DFT results

According to r2SCAN+rVV10, Ru(0001) on LiCl(001) (rock salt structure) has an equilibrium interfacial distance d$_{0}$ of 2.75 Å. At the r2SCAN+rVV10 level, a P6$_{3}$/mmc AuSn(10$\bar{1}$0)/P6$_{3}$/mmc MoS$_{2}$(0001) stack (remark: this method failed a lab check: work of separation) shows an interfacial work of separation of 0.39 J m-2.